Calculated properties

DFT (r2SCAN) run on N7 Nb4 Ta3 (space group P3m1, No. 156), bismuth-for-niobium substitution (site 2 of 4), 25% Bi finished: lattice parameter a = 2.995 Å, unit-cell edge length c = 21.01 Å, mean distance between the dopant and its 6 nearest neighbours = 2.748 Å, change in cell volume per atom = 7.703 %
hybrid DFT (HSE06) run on Al3 As5 B2 (space group Imm2, No. 44), (100) slab, 3.7 Å film finished: computed band gap E_g = 2.16 eV
HSE12s run on B2 Ni1 Ti2 (space group P4/mbm, No. 127), copper-for-nickel substitution, 1 in 8 finished: DOS near E_F (about ±0.4 eV) = 0.367 states/eV per atom
DFT (r2SCAN) run on Ga1 In1 Se1 Te1, cadmium-for-indium substitution in a sheet, 1 in 9 (remark: doubtful) finished: energy of substitution = 0.69 eV
PET-MAD-S 1.6 (machine-learned potential) run on Rh7Pt2 (space group P-31m) finished: polycrystalline shear modulus in the Voigt-Reuss-Hill approximation = 131.2 GPa, isotropic Young's modulus in the Voigt–Reuss–Hill (VRH) scheme = 333.8 GPa, elastic stiffness c11 = 430.0 GPa, elastic stiffness c12 = 160.9 GPa, elastic stiffness c13 = 139.7 GPa, elastic stiffness c33 = 454.5 GPa
DFT (PBEsol) run on Al2 Ge3 La2 Pb1 (space group P3m1, No. 156) finished: theoretical density = 6.462 g cm⁻³, nearest-neighbor distance averaged over all atoms = 2.727 Å, lattice parameter a = 4.432 Å, unit-cell edge length c = 11.44 Å, mean interatomic distance between germanium and its 3 nearest neighbouring atoms = 2.647 Å, mean interatomic distance between lead and its 3 nearest neighbouring atoms = 2.753 Å
r2SCAN+rVV10 run on β-lead(II) oxide (space group Pbcm, No. 57), rhenium-for-lead substitution, 1 in 16 finished: energy of substitution = 2.91 eV
r2SCAN+D3(BJ)-ATM+SOC run on Ag2 K1 Rb3 Sb2 (space group Pm, No. 6), barium-for-potassium substitution, 1 in 4 (remark: doubtful: it includes the strain energy of another functional's geometry) finished: energy of substitution = 0.03 eV
DFT (PBEsol) run on LaCo2Zn5 (space group Immm) (remark: without LO-TO splitting) finished: highest-frequency Γ mode without LO–TO splitting = 265 cm-1
DFT (r2SCAN) run on Cs1 K2 O4 Os1 (space group I-4m2, No. 119), (100) slab, 16.0 Å film finished: largest atomic spin magnetic moment = 0.492 μB
DFT (PBEsol) run on MnTeMoO6, Cl substituting for O (3-fold site) in a sheet, 1 in 24 (remark: not the ground state; doubtful: the cells may differ in a second way, such as a distortion that only some of them made, so their differences needn't come from the stated change) finished: mean distance between the dopant and its 3 nearest neighbours = 2.475 Å
revTPSS run on Hg1 I1 Sb1 Te1 (space group Cm, No. 8), (010) slab, 6.4 Å film finished: electron affinity χ = 4.00 eV
DFT-LDA run on cobaltite (cobalt sulfarsenide), (010) slab, 11.0 Å film (remark: doubtful: it includes the strain energy of another functional's geometry) finished: surface energy = 1.65 J/m2
DFT (PBEsol) run on Ge3 Si1 (space group Cmcm, No. 63), neutral silicon-on-germanium antisite (next to 4 Ge), 32-atom cell, Ge-rich finished: formation enthalpy = -0.05 eV
MACE-MPA-0 (machine-learned potential) run on Ag1 Au4 Ga3 La2 (space group C222, No. 21), cobalt-for-gold substitution (site 2 of 3), 1 in 12 finished: energy of substitution = 0.68 eV
HSEsol run on MAX-phase Ta2GaC, zirconium-for-tantalum substitution, 1 in 16 finished: DOS near E_F (about ±0.4 eV) = 0.280 states/eV per atom